DFT results

crystal  symmetry  system  lab value  theory  remark  result
AgCN  R3m  -  -  DD-PBE0  -  calculated minimum direct band gap 5.538 eV
Ag4Ge2S4TeSe  Cm  -1% biaxial strain in the (001) plane  -  GW (G0W0@r2SCAN)  -  calculated minimum direct band gap 1.323 eV
rhombohedral SnAt2  R-3m, rhombohedral  same cell size and shape as PbAt2  -  rVV10  -  calculated minimum direct band gap 0.970 eV
InGaAl8As4Sb6  Pm  -  -  HSE06  -  calculated minimum direct band gap 0.666 eV; median optical excitation energy 4.428 eV
monoclinic Ti2P2O9  P2_1/c, monoclinic  [010] axis strained uniaxially by -1.6%  -  r2SCAN  -  calculated minimum direct band gap 3.565 eV
KNa2P  Pmmn  -  -  SCAN+rVV10  -  calculated minimum direct band gap 0.706 eV
trigonal PbAg2C2O6  P-3, trigonal  same cell size and shape as CaAg2C2O6  -  HSE06  -  calculated minimum direct band gap 4.293 eV
tetragonal Cs2InH5 (cesium indium hydride)  P4/mmm, tetragonal  -  -  HSE06  -  calculated minimum direct band gap 2.905 eV; harmonic average of the effective mass of holes over crystal directions 0.790 m0
K2TlInSb2  Cm  -  -  mBEEF  doubtful: the gap is so narrow that the bands may be crossed or inverted  calculated minimum direct band gap 0.454 eV
rhombohedral As2O3  R3m, rhombohedral  [1-100] axis strained uniaxially by -1%  unstrained As2O3 (monoclinic, P21/c): band gap 4.0 eV  rVV10  doubtful: it relaxed to a cell whose proportions differ from the given one's by over 8%  calculated minimum direct band gap 2.525 eV
CuAu-type CuInS2  -  (001) plane strained biaxially by +0.8%  unstrained CuInS2 (chalcopyrite, I-42d): band gap 1.53 eV  rMS-RPBEl  doubtful: the gap is so narrow that the bands may be crossed or inverted  calculated minimum direct band gap 0.131 eV
triclinic C4H8N10O8  P-1, triclinic  -  -  SOGGA  -  calculated minimum direct band gap 2.718 eV